DFT results

barium zinc arsenide (Ba2ZnAs2) (Ibam, no. 72) | an independent-particle absorption spectrum (r2SCAN, shifted to HSE06's gap) | calculated energy of the absorption threshold above the fundamental gap 0.23 eV | double refraction for 589 nm light 0.321 | refractive index at 589 nm 3.71
ZnSc2S4 (Fd-3m) | r2SCAN's bands fitted to HSE06's (with spin-orbit coupling) | band-gap energy of the bands employed, from HSE06 with spin-orbit coupling (SOC) 1.51 eV
zirconium tantalum carbide (Zr5TaC6) (C2/m, no. 12) | r²SCAN | heat of formation -1.0 eV atom⁻¹
sodium tin sulfide (NaSn4S8) (C2/m, no. 12) | r2SCAN+rVV10 | magnetic moment per atom 0.0 Bohr magnetons per atom
Ti4Al2ON (P-3m1, no. 164) | phonons alone in r2SCAN, at 300 K | conduction-electron mean free path at 300 K calculated with r2SCAN plus any correction for spin-orbit interaction 4.1 nm | resistivity due to electron-phonon scattering at 300 K 46.35 micro-ohm cm
NaMg4Sn2 intermetallic (P42/mnm, no. 136) | r²SCAN | magnetic moment per atom 0.0 Bohr magnetons per atom
orthorhombic perovskite terbium scandate | Meep, on r2SCAN with the gap of HSE06 | WGP ER (λ = 193 nm) 1.4 dB | TM transmittance of the wire-grid polarizer at 193 nm 84 %
lanthanum hafnium oxide (La2HfO5) (Pnma, no. 62) | HSE | volume per atom 15 Å³/atom
samarium niobium boride (SmNbB4) (P6/mmm, no. 191), (10-13)-oriented surface | r²SCAN | surface energy per unit area 2.5 J/m^2
titanium niobium carbide (TiNb5C5) (Cm, no. 8), spin-orbit: if heavy | r²SCAN | ω_log (r2SCAN, with any SOC correction) 34.1 meV | clean-limit λL (r2SCAN, SOC-corrected where applicable) 67 nm | ξ0 (clean limit, r2SCAN + any SOC correction) 913 nm | λ⟨ω²⟩ (r2SCAN, with any SOC correction) 816 meV² | depairing critical current density in the clean limit 2.46 MA/cm²
Cu2SiSe3 (Cc, no. 9), (11-2)-oriented surface | r2SCAN+rVV10 | surface energy per unit area 0.6 J/m^2
L21 Ru2MnGa, (110)-oriented surface | r²SCAN | surface energy per unit area 2.4 J/m^2